Simulation summary

formula  symmetry  system  method  remark  result  experimental value
Ti4Zn  I4/mmm, No. 139  +2.4% equibiaxial strain in (100)  HSEsol  -  average volume per atom 16.8 Å³/atom  -
Ni3PdIn8  Pm-3m, No. 221  -  SCAN+rVV10  -  average volume per atom 19.6 Å³/atom  -
Ca2MgPAs  Cmc21, No. 36  -  DFT-r2SCAN  -  static dielectric constant 14.5  -
TiVC  P21/m  -  DFT-HSE06  -  calculated E_g 0.00 eV  -
Mg2Zn3Te5  I-4m2, No. 119  -  PET-OMAD-S (machine-learned potential)  -  ΔH_f -0.56 eV atom⁻¹  -
CsCuC2  P42/mmc, No. 131  -  r2SCAN+D3(BJ)  -  average volume per atom 27.4 Å³/atom  -
RhAsS  P213, No. 198  -  DD-RSH-CAM  -  calculated lowest direct bandgap 2.282 eV  -
Na2HgSiS4  I-42m  -  HISS  -  min. optical phonon freq. at Γ (imag. as negative) 52.67 cm-1  -
MgCoMn3O8  P63mc, No. 186  -  DFT-r2SCAN  not the ground state; doubtful  effective mass of electrons 2.17 m₀  -
Al3GaSb2Bi2  Fmm2, No. 42  under uniaxial strain of -1% in the [010] direction  DFT-HSE06  -  longest Al–neighbour distance in the first coordination sphere 2.732 Å; mean transverse normal strain 0.238 %  -
ZrTiAg2Cu2In2  P-4m2  -  DFT-PBEsol  without LO-TO splitting  highest optical phonon frequency at Γ 220 cm-1  -
Mg6Al2N  Fm-3m, No. 225  lattice parameters set to Mg6Ga2N values  DFT-r2SCAN  -  DOS within ~0.2 eV of E_F 0.405 states/eV per atom  -
Sc2Zn  Cmcm, No. 63  -  DFT-PBEsol  without LO-TO splitting  highest optical phonon frequency at Γ 273 cm-1  -
Mo3CuAl2  Pm, No. 6  lattice parameters set to Ti3CuAl2 values  optB88-vdW  -  DOS within ~0.2 eV of E_F 0.742 states/eV per atom  -
LiGaS2  P-4m2  on the lattice of LiInS2  DFT-PBEsol  -  calculated E_g 1.53 eV  unstrained LiGaS2 (Pna21): band gap 4.15 eV
Cs2LiScCl6  Fm-3m, No. 225  under an applied pressure of 1 GPa  HSE12s  -  calculated lowest direct bandgap 5.677 eV  -